Computed values

crystal; space group; case; method; remark; result
gas-phase ion-pair formation e⁻ + AlCl(NHMe) → AlCl⁻ + NHMe⁺ (rearranged) + e⁻; -; -; r2SCAN-D4//ωB97X-D3(BJ); not checked against measurements; thermodynamic energy threshold E_thr at 0 K 8.17 eV
Ir_4 cluster on α-cristobalite SiO2(101) (2.4 OSiMe3/nm², 2.4 OH/nm²); -; without surface reaction; HSE06+D3(BJ)//r2SCAN+rVV10; "the same calculation in r2SCAN+rVV10 missed its lab check; may include a change of the surface itself; an atom lies within the surface; rests on an intact structure that is metastable against reacting with the surface; the flat form isn't level"; energy of the heaped or upright form less the flat-lying form 0.02 eV
gas-phase reaction Ta(NtBu)(OiPr)3 → Ta(NtBu)(OiPr)2 + OiPr; -; -; r2SCAN-D4//PBE0-D3(BJ); not checked against measurements; ΔH_diss(298 K) of the bond 467.3 kJ/mol
Si2H6 on TaSi2(10-12) with Si termination and an I precoverage of 6.5 per nm²; -; slab cell with a surface area of 1.53 nm²; optB88-vdW//rev-vdW-DF2; "the same calculation in rev-vdW-DF2 missed its lab check on clean surfaces; the surface itself rearranges; an adsorbed state may be short-lived; the search may have missed a lower arrangement of the layer"; adsorption energy E_ads (negative = bound) -0.41 eV
gas-phase dissociative ionization e⁻ + RhMeF → RhMe + F⁺ + 2 e⁻; -; -; r2SCAN-D4//ωB97X-D3(BJ); "not checked against measurements; a ground state's spin is unsure"; thermodynamic energy threshold E_thr at 0 K 21.51 eV
H-covered Si(001)-2×1, strained by +3.0% in its plane; -; "reaction Si3H8(g) + H* → SiH3* + Si2H6(g) (exchange with a surface group; the molecule's Si atom gives one of its own H atoms to the leaving group, and takes the surface's) at a surface Si atom, 2.51 nm² cell"; transition-state theory on ωB97M-V//r2SCAN+rVV10; not checked against measurements; "log10 r (r in s⁻¹ per free site), from the gas phase at 1 Torr and 400 °C -8.9; log10 r (r in s⁻¹ per free site), from the gas phase at 1 Torr and 600 °C -6.6; log10 r (r in s⁻¹ per free site), from the gas phase at 1 Torr and 800 °C -5.1; log10 r (r in s⁻¹ per free site), from the gas phase at 1 Torr and 1000 °C -4.0; log10[k(400 °C)/s⁻¹], starting from the adsorbed state -1.5; log10[k(600 °C)/s⁻¹], starting from the adsorbed state 1.8"
gaseous AsMe2(NHMe); -; name: dimethyl(methylamino)arsine; CCSD(T)//ωB97X-D3(BJ); not checked against measurements; "VIE 8.70 eV; IP_ad 7.63 eV"
zinc-blende GeSi; -; S_Si, ordered-alloy cell, N↑ − N↓ equivalent to 0 μB with defect charge +2 and 1 μB with defect charge +1; DD-r2SCAN; such values missed their lab check; "Franck–Condon shift dFC in charge state +2, from the geometry of charge state +1 0.03 eV; Huang–Rhys factor S for relaxation in charge state +2 from the geometry of charge state +1 1.2; ħΩ (charge +2, +2/+1 configuration coordinate) 27 meV; Franck–Condon shift dFC in charge state +1, from the geometry of charge state +2 0.03 eV; Huang–Rhys factor S for relaxation in charge state +1 from the geometry of charge state +2 1.2; ħΩ (charge +1, +2/+1 configuration coordinate) 27 meV"
amorphous InGaZnO4; -; "O atom (bonded to 2 Ga and 1 Zn; 2.56 Å from the defect) at interstitial H (charge -1; as H on metal; nearest metals Ga at 1.7 Å, Zn at 1.7 Å, Ga at 3.0 Å, In at 3.3 Å and Ga at 3.4 Å)"; r2SCAN; "not checked against measurements; a learned potential made the glass; the structure isn't a minimum in HSE06; usually not the lowest form at this charge; without the cell's charged background, about 0.2 eV higher per unit of positive charge; with the core hole its sign may differ"; "initial-state contribution to the O 1s binding energy shift from the average over O atoms in the defect-free film -0.41 eV; O 1s binding energy shift without final-state effects, relative to the same atom in the absence of the defect -0.50 eV"
gaseous WCp(CO)⁺; -; triplet, cation of: carbonyl(cyclopentadienyl)tungsten; B2GP-PLYP-D3(BJ)//ωB97X-D3(BJ); the singlet is spin-contaminated, so the true gap is probably about twice this; electronic energy of the singlet state with respect to the triplet state 0.31 eV
ZrO2 (zirconium(IV) oxide); Pca21, #29; Ti_i, each chemical potential set to the energy per atom of the pure element; r2SCAN with HSE06 band edges; "a lower state may be missing; not checked against measurements"; "ΔHf (EF = E_VBM + Eg/2) 0.05 eV; most stable charge state with the Fermi level at midgap 4 e"
dissociation of adsorbed CH3CHNCH3 into CH3CNCH3* and H* on Al-terminated RuAl(100); -; -; optB88-vdW//rev-vdW-DF2; the same calculation in rev-vdW-DF2 missed its lab check; "reaction barrier measured from the adsorbed reactant 0.43 eV; transition-state energy referenced to the vapor-phase reactant -1.10 eV"
amorphous Si3N4 surface with 4.3 NH2 and 4.3 NH groups per nm² after WF6 reacts with N-H* to form N-WF5* and release HF; -; H2 adsorbed, in-plane cell area 1.16 nm²; r2SCAN+rVV10; "not checked against measurements; one patch of a glass that a learned potential made; the precursor's own reaction is doubtful; the slab has a lower form"; energy change on adsorption of the intact molecule (negative if bound) -0.09 eV
Mo* on Mo(110) in the presence of 23.2 preadsorbed B* per nm²; -; slab cell with a surface area of 1.12 nm²; RPBE//rev-vdW-DF2; the same calculation in rev-vdW-DF2 missed its lab check on clean surfaces; "formation energy with respect to Mo(s) -0.83 eV; ΔΔE_ads vs. clean surface (positive = weaker binding) -1.83 eV"
gas-phase dissociative ionization e⁻ + SeMe(CF3) → SeMe + CF3⁺ + 2 e⁻; -; -; B2GP-PLYP-D3(BJ)//ωB97X-D3(BJ); not checked against measurements; thermodynamic energy threshold E_thr at 0 K 11.73 eV
HNMe2 adsorbed on fluorinated wurtzite ZnO(10-10), with 11.9 F per nm²; -; molecular adsorption, coverage 0.75 nm⁻²; r2SCAN+rVV10; "the surface is metastable, as it has a lower form; a bond of the surface opens"; "min. d(N–Zn), adsorbate N to surface Zn 2.01 Å; shortest H···F hydrogen-bond distance (adsorbate N-H donor) 1.99 Å; largest Δd(C-N) on adsorption 0.027 Å; largest Δd(N-H) on adsorption 0.012 Å; largest Δd(C-H) on adsorption -0.010 Å"
amorphous phase of In-Ga-Zn-O with 2:1:1 cation stoichiometry; -; O atom (bonded to 2 In and 1 Ga at 1.83 to 2.10 Å), undefected host, quenched structure no. 7; LAK on r2SCAN geometries; "such values missed their lab check; a learned potential made the glass"; nuclear quadrupole coupling constant C_Q of ¹⁷O 4.22 MHz
rutile TiO2 with 1 Si for Ti in 8 formula units; -; (110) film clamped to the lattice of IrO2, space group Cm, the ideal rutile cell's axes a ≤ b, single domain at 0 K and fixed strain; PBEsol; "the same calculation in r2SCAN+rVV10 missed its lab check; for one orientation of the dopants; the cell is polar, so this may be a frozen ferroelectric's response; r2SCAN+rVV10 missed a lab check of how strain shifts anatase's soft mode; undoped rutile TiO2 comes out much too soft"; "out-of-plane ΔP at 1 MV/cm (softer polarity) 5.31 μC/cm2; volumetric energy storage density (ESD) at 1 MV/cm across the film thickness in the softer bias polarity 2.64 J/cm³"
F-transfer step from adsorbed CFO to the Rh(111) surface, CFO* → CO* + F*; -; -; harmonic transition-state theory on r2SCAN+rVV10//rev-vdW-DF2; "the same calculation in rev-vdW-DF2 missed its lab check on barriers; the saddle is mainly another motion than the bond's breaking; the slab's lower magnetic state isn't used"; "log10 of the forward rate constant in s⁻¹ at 200 °C 9.8; log10 of the forward rate constant in s⁻¹ at 300 °C 10.4; log10 of the forward rate constant in s⁻¹ at 400 °C 10.9; lg(k_rev/s⁻¹) at 300 °C, site-normalised, unit coverages 1.5"
surface reaction NH(ads) + O(ads) → OH(ads) + N(ads) on Si-terminated PtSi(011) (b < a < c setting); -; -; harmonic transition-state theory on RPBE//rev-vdW-DF2; "the surface itself rearranges; the barrier may be too low, as DFT didn't follow the whole path"; "log10 of the forward rate constant in s⁻¹ at 200 °C, per site at unit coverages 2.0; log10 of the forward rate constant in s⁻¹ at 300 °C, per site at unit coverages 3.9; log10 of the forward rate constant in s⁻¹ at 400 °C, per site at unit coverages 5.3; lg(k_rev/s⁻¹) at 300 °C, site-normalised, unit coverages 4.0"
overall reaction RuCl4(g) + (2/3) B2H6(g) = Ru(s) + (4/3) BCl3(g) + 2 H2(g); -; -; ωB97M(2) with measured sublimation enthalpies; the same calculation in ωB97M-V missed its lab check; enthalpy of reaction at 298 K -4.51 eV
gas-phase reaction MoOCl4 + HOSiH2OSiH2OH → Mo(OSiH2OSiH2OH)(OH)Cl4; -; "second reactant: a molecular model of a pair of neighbouring silanols; surface modeled: silica"; PW6B95-D3(BJ)//ωB97X-D3(BJ); not checked against measurements; enthalpy change of the reaction at 298 K 6.2 kJ/mol
C2H5(ads) → C2H4(ads) + H(ads) on θ-CuAl2(001) (Al termination, O precoverage 10.9 nm⁻²); -; slab cell with a surface area of 1.46 nm²; rev-vdW-DF2; "the layer has a lower arrangement that the search missed; the surface itself rearranges; may include a further rebuilding of the surface"; "stretched C-H bond length in the TS geometry (bond breaking) 2.07 Å; magnitude of the imaginary vibrational wavenumber at the saddle point, slab kept rigid 63 1/cm; net charge on the adsorbate at the saddle point (Bader partitioning) -0.82 e; ΔE_ZPE‡ for the forward reaction -0.13 eV"
thermal ALD of MoSi2 on Si-terminated tetragonal MoSi2(112) from MoI4, then Si2H6; -; doses: 10 Pa for 2 s then 100 Pa for 10 s, with 5 s purges; a mean-field microkinetic model on r2SCAN+rVV10//rev-vdW-DF2 (worse than guessing on published processes); "this model missed its lab check; growth from the precursor alone may be false; some by-products' volatility is assumed; saturation is unsure, as dense layers rebuild the surface; no growth of MoSi2; that may be false, as this functional puts deposition too far uphill; not yet steady"; "net Mo atom uptake per ALD cycle at 100 °C 0.016 atoms/nm²; net Si atom uptake per ALD cycle at 100 °C -0.013 atoms/nm²"